Calculations on monoclinic Nd2Br5 (P21/m, no. 11) with DFT-HSE06 (remark: 4f levels left out) yield a calculated band gap of 0.92 eV.